r²SCAN+rVV10+SOC predicts that Ta₃W₃S₆SbTe₅ (Cm) (long dopant–dopant distance) (remark: doubtful: it includes the strain energy of another functional's geometry) has an interaction energy of the pair (negative for attraction) of -0.124 eV.
HLE17 gives Al8N4As3P (Cm) a calculated band gap of 0.00 eV.
DFT (PBEsol) gives Cl substituting for Te (5-fold site) in Ge2SbTe4 (P-1) (1 in 20) a substitution energy of -0.92 eV.
BEEF-vdW gives a neutral Zn interstitial in Y6ZnSe5 (C2/m) (36-atom cell) a density of states within about 0.4 eV of the Fermi level of 0.417 states/eV per atom.
r²SCAN+D3(BJ)-ATM predicts that a sheet of Ta₂S has a formation energy of -0.65 eV/atom.
r2SCAN meta-GGA gives the neutral point defect V(Zn) (site 2 of 2) in Cd₃Zn₄Se₇ (R3) (42-atom simulation cell) a mean outward shift of the defect site's first shell of neighbours of -0.099 Å and a largest shift of a host atom of 0.161 Å.
r2SCAN meta-GGA predicts that Ga-III(110) surface (I4/mmm) (6.0 Å thick film) (remark: doubtful) has a density of states within about 0.2 eV of the Fermi level of 0.413 states/eV per atom.
HSE06 hybrid DFT predicts that the (100) surface of Ca2ZnNAs (P21/m) (19.0 Å film) has an electron affinity of 1.49 eV.
PET-MAD-S 1.6 (machine-learned potential) predicts that HfZrPt₂AlBi (I4̄) has a bulk modulus of 129 GPa.
BEEF-vdW gives V₂RhC(112̄0) surface (R3m) (4.3 Å thick film) a density of states within about 0.2 eV of the Fermi level of 1.057 states/eV per atom.
r2SCAN meta-GGA gives SrPtSn₃ (Fmm2) a bulk modulus of 70 GPa.
r2SCAN meta-GGA predicts that the neutral point defect In(Sb) (site 1 of 5) in In₆AlAs₂Sb₅ (Cm) (42-atom simulation cell) (remark: doubtful: the moment doesn't fit the electron count, so bands are partly filled on this k-mesh) has a net spin moment of the cell of 0.666 μB and a largest spin moment on one atom of 0.084 μB.
PET-OMat-S (machine-learned potential) gives Au₅Ag₄(100) surface (I4/mmm) (8.6 Å thick film) a surface energy of 0.90 J/m2.
r2SCAN meta-GGA predicts that Sb substituting for Si (site 1 of 3) in Ge3Si (P3) (16.7% Sb) has a calculated widest gap near the Fermi level of 0.212 eV and a calculated gap between filled and empty levels of 0.000 eV.
BEEF-vdW predicts that Sc₇WSi₁₆ (C2) (middle impurity pair) has a density of states within about 0.4 eV of the Fermi level of 0.330 states/eV per atom.
HSE06+D3 predicts that a sheet of CuF3 (C2/m) (2 layers) has a cleavage energy of 0.17 J/m2.
N12 gives a neutral Sb vacancy (next to 3 Pt and 1 Sb) in MnPt3Sb8 (R-3) (24-atom cell, from the pure elements) (remark: not the ground state; doubtful: it includes the strain energy of another functional's geometry) a formation energy of 2.67 eV.
DFT-LDA gives the point defect Ga(Ge) in Cu₂CdGeSe₂Te₂ (C2) (1 in every 4 substituted) (remark: doubtful: it includes the strain energy of another functional's geometry) a substitution energy of -0.74 eV.
HSE06 hybrid DFT predicts that the (100) surface of SrMg2PtGe (I4mm) (8.8 Å film) has a density of states within about 0.2 eV of the Fermi level of 0.366 states/eV per atom.
HSE06 hybrid DFT predicts that the (101) surface of RbAuS2 (P4/mbm) (14.5 Å film) has a mean distance to the nearest neighbour of 2.564 Å, a distance between the film's outermost nuclei of 14.22 Å and a shortest distance between two atoms of 2.060 Å.
DFT (PBEsol) predicts that Ag₂CuInSe₄(100) surface (I4̄2m) (10.7 Å thick film) has a density of states within about 0.2 eV of the Fermi level of 0.491 states/eV per atom.
r2SCAN meta-GGA predicts that Co₄NiAl₃(112̄0) surface (R3m) (5.2 Å thick film) (remark: doubtful) has a work function of 4.28 eV.
DFT (PBEsol) predicts that the neutral point defect Rb(Au) in RbK₃Au₂P₂ (Pm) (supercell size: 32 atoms, reference: pure elements) has a formation energy of 2.15 eV.
r²SCAN+rVV10 gives the point defect Se(O) (next to 4 Ta) in Mg₃Ta₆O₁₁ (P3̄m1) (1 in every 22 substituted) a calculated gap between filled and empty levels of 0.129 eV.